DFT results

Within PBE0-D3(BJ), gaseous Mn(CO)5 is found to have an electric dipole moment of 0.68 D, a HOMO eigenvalue of -6.46 eV, a calculated ε_LUMO − ε_HOMO of 2.96 eV, a zero-point vibrational correction of 112.8 kJ/mol, a S°_298 of 437 J/(mol K) and an ω of the strongest IR band (harmonic) of 2100 cm^-1.

gaseous YI was studied in PBE0-D3(BJ), where its electric dipole moment equals 3.21 D, its HOMO eigenvalue equals -4.81 eV, its calculated ε_LUMO − ε_HOMO equals 2.76 eV, its zero-point vibrational correction equals 1.3 kJ/mol, its S°_298 equals 263 J/(mol K) and its ω of the strongest IR band (harmonic) equals 210 cm^-1.

Within PBE0-D3(BJ), gaseous [AgH]2 is found to have an electric dipole moment of 6.73 D, a HOMO eigenvalue of -6.06 eV, a calculated ε_LUMO − ε_HOMO of 3.00 eV, a zero-point vibrational correction of 31.1 kJ/mol, a S°_298 of 299 J/(mol K) and an ω of the strongest IR band (harmonic) of 1072 cm^-1.

Within ωB97M-V without VV10//ωB97X-D3(BJ), gaseous ZnFCl (name: chlorofluorozinc) is found to have a μ of 0.62 D.

gaseous WH(O)F3 was studied in ωB97X-D3(BJ), where its dipole moment μ equals 0.60 D.

an isolated system of one neutral germanium atom and one neutral selenium atom (lowest electronic state found, positive if the Se end is positive) was studied in scalar-relativistic r²SCAN, where its electric dipole moment μ(r = 1.2 Å) equals 1.27 D, its electric dipole moment μ(r = 1.3 Å) equals 1.18 D, its electric dipole moment μ(r = 1.4 Å) equals 1.01 D, its electric dipole moment μ(r = 1.5 Å) equals 0.76 D, its electric dipole moment μ(r = 1.6 Å) equals 0.45 D and its electric dipole moment μ(r = 1.8 Å) equals -0.31 D.

Within ωB97M-V without VV10//ωB97X-D3(BJ), gaseous W(N2) (name: (dinitrogen)tungsten) (remark: a ground state's spin is unsure) is found to have a μ of 0.34 D.

gaseous Ga(OtBu) was studied in PBE0-D3(BJ), where its electric dipole moment equals 0.65 D, its HOMO eigenvalue equals -7.05 eV, its calculated ε_LUMO − ε_HOMO equals 6.07 eV, its zero-point vibrational correction equals 327.2 kJ/mol, its S°_298 equals 375 J/(mol K) and its ω of the strongest IR band (harmonic) equals 1042 cm^-1.

gaseous TiEt2 was studied in PBE0-D3(BJ), where its electric dipole moment equals 0.98 D, its HOMO eigenvalue equals -4.30 eV, its calculated ε_LUMO − ε_HOMO equals 3.29 eV, its zero-point vibrational correction equals 327.2 kJ/mol, its S°_298 equals 381 J/(mol K) and its ω of the strongest IR band (harmonic) equals 537 cm^-1.

gaseous IrCp(thf) (name: (cyclopentadienyl)(tetrahydrofuran)iridium) was studied in ωB97M-V without VV10//ωB97X-D3(BJ) (remark: a ground state's spin is unsure), where its μ equals 5.26 D.

Within ωB97X-D3(BJ), gaseous Mo((CH3)3CN)2(N(CH3)2)2 is found to have a dipole moment μ of 0.44 D.

Within ωB97M-V without VV10//ωB97X-D3(BJ), gaseous In(O)Me (name: methyloxoindium) is found to have a μ of 6.20 D.

an isolated system of one neutral silicon atom and one neutral lanthanum atom (lowest electronic state found, positive if the La end is positive) was studied in scalar-relativistic r²SCAN, where its electric dipole moment μ(r = 0.25 Å) equals 0.11 D, its electric dipole moment μ(r = 0.3 Å) equals -0.32 D, its electric dipole moment μ(r = 0.35 Å) equals -4.79 D, its electric dipole moment μ(r = 0.4 Å) equals -4.39 D, its electric dipole moment μ(r = 0.45 Å) equals -1.97 D and its electric dipole moment μ(r = 0.5 Å) equals -1.80 D.

gaseous TaCl5(PMe3) (name: pentachloro(trimethylphosphine)tantalum) was studied in ωB97M-V without VV10//ωB97X-D3(BJ), where its μ equals 5.93 D.

Within ωB97X-D3(BJ), gaseous YHCl2 is found to have a dipole moment μ of 0.45 D.

an isolated system of one neutral tellurium atom and one neutral rhenium atom (lowest electronic state found, positive if the Re end is positive) was studied in scalar-relativistic r²SCAN, where its electric dipole moment μ(r = 0.9 Å) equals -3.10 D, its electric dipole moment μ(r = 1 Å) equals -2.35 D, its electric dipole moment μ(r = 1.1 Å) equals -1.63 D, its electric dipole moment μ(r = 1.2 Å) equals -1.19 D, its electric dipole moment μ(r = 1.3 Å) equals -1.95 D and its electric dipole moment μ(r = 1.4 Å) equals -1.35 D.

gaseous MoCl4(NCMe) (name: (acetonitrile)tetrachloromolybdenum) was studied in ωB97M-V without VV10//ωB97X-D3(BJ), where its μ equals 9.40 D.

Within scalar-relativistic r²SCAN, an isolated pair of neutral S and Co atoms (lowest electronic state found, positive if the Co end is positive) is found to have an electric dipole moment μ(r = 0.5 Å) of 1.50 D, an electric dipole moment μ(r = 0.6 Å) of 3.16 D, an electric dipole moment μ(r = 0.7 Å) of 5.10 D, an electric dipole moment μ(r = 0.8 Å) of 3.77 D, an electric dipole moment μ(r = 0.9 Å) of 2.88 D and an electric dipole moment μ(r = 1 Å) of 0.01 D.

Within scalar-relativistic r²SCAN, an isolated system of one neutral neon atom and one neutral scandium atom (lowest electronic state found, positive if the Sc end is positive) is found to have an electric dipole moment μ(r = 0.125 Å) of -1.77 D, an electric dipole moment μ(r = 0.15 Å) of -2.23 D, an electric dipole moment μ(r = 0.2 Å) of -2.64 D, an electric dipole moment μ(r = 0.25 Å) of 2.99 D, an electric dipole moment μ(r = 0.3 Å) of 1.72 D and an electric dipole moment μ(r = 0.35 Å) of 1.03 D.

gaseous ZnCl(NH2) was studied in PBE0-D3(BJ), where its electric dipole moment equals 2.26 D, its HOMO eigenvalue equals -7.48 eV, its calculated ε_LUMO − ε_HOMO equals 6.38 eV, its zero-point vibrational correction equals 68.4 kJ/mol, its S°_298 equals 295 J/(mol K) and its ω of the strongest IR band (harmonic) equals 476 cm^-1.

gaseous MnI(CO)5 (name: pentacarbonyliodomanganese) was studied in ωB97M-V without VV10//ωB97X-D3(BJ), where its μ equals 3.46 D.

gaseous Al2(C12H27O4Si)2(Me)4 (C12H27O4Si has SMILES CC(C)(C)O[Si]([O-])(OC(C)(C)C)OC(C)(C)C) (from the crystal with space group Pnn2, 2 formula units per primitive cell) was studied in rev-vdW-DF2, where its dipole moment μ equals 1.81 D, its average Al–O bond length equals 1.888 Å and its average Al–C bond length equals 1.969 Å.

Within ωB97M-V without VV10//ωB97X-D3(BJ), gaseous SiOCl2 (name: dichlorooxosilicon) is found to have a μ of 3.27 D.

an isolated pair of neutral B and O atoms (lowest electronic state found, positive if the O end is positive) was studied in scalar-relativistic r²SCAN, where its electric dipole moment μ(r = 0.25 Å) equals -1.53 D, its electric dipole moment μ(r = 0.3 Å) equals -2.12 D, its electric dipole moment μ(r = 0.35 Å) equals -2.59 D, its electric dipole moment μ(r = 0.4 Å) equals -3.03 D, its electric dipole moment μ(r = 0.45 Å) equals -0.20 D and its electric dipole moment μ(r = 0.5 Å) equals 2.92 D.

gaseous MgMe (name: methylmagnesium) was studied in ωB97M-V without VV10//ωB97X-D3(BJ), where its μ equals 1.06 D.

Within scalar-relativistic r²SCAN, an isolated system of one neutral chlorine atom and one neutral rhodium atom (lowest electronic state found, positive if the Rh end is positive) is found to have an electric dipole moment μ(r = 0.6 Å) of 0.03 D, an electric dipole moment μ(r = 0.7 Å) of 1.91 D, an electric dipole moment μ(r = 0.8 Å) of 4.62 D, an electric dipole moment μ(r = 0.9 Å) of 3.94 D, an electric dipole moment μ(r = 1 Å) of 0.77 D and an electric dipole moment μ(r = 1.1 Å) of 0.27 D.

gaseous GeCl4(NMe3) (name: tetrachloro(trimethylamine)germanium) was studied in ωB97M-V without VV10//ωB97X-D3(BJ), where its μ equals 6.31 D.

Within ωB97X-D3(BJ), gaseous Ir(N(CH3)2)(CO)2 is found to have a dipole moment μ of 2.87 D.

Within ωB97M-V without VV10//ωB97X-D3(BJ), gaseous W(CO)3(N2) (name: tricarbonyl(dinitrogen)tungsten) is found to have a μ of 5.73 D.

an isolated system of one neutral iron atom and one neutral zirconium atom (lowest electronic state found, positive if the Zr end is positive) was studied in scalar-relativistic r²SCAN, where its electric dipole moment μ(r = 1.2 Å) equals 1.37 D, its electric dipole moment μ(r = 1.3 Å) equals 1.29 D, its electric dipole moment μ(r = 1.4 Å) equals 1.31 D, its electric dipole moment μ(r = 1.5 Å) equals 1.42 D, its electric dipole moment μ(r = 1.6 Å) equals 1.57 D and its electric dipole moment μ(r = 1.8 Å) equals 1.99 D.

Within scalar-relativistic r²SCAN, an isolated system of one neutral yttrium atom and one neutral silver atom (lowest electronic state found, positive if the Ag end is positive) is found to have an electric dipole moment μ(r = 0.7 Å) of -5.15 D, an electric dipole moment μ(r = 0.8 Å) of -5.14 D, an electric dipole moment μ(r = 0.9 Å) of -5.47 D, an electric dipole moment μ(r = 1 Å) of -5.93 D, an electric dipole moment μ(r = 1.1 Å) of -6.28 D and an electric dipole moment μ(r = 1.2 Å) of -6.42 D.

gaseous GeH2(iPr) (name: dihydrido(isopropyl)germanium) was studied in ωB97M-V without VV10//ωB97X-D3(BJ), where its μ equals 0.99 D.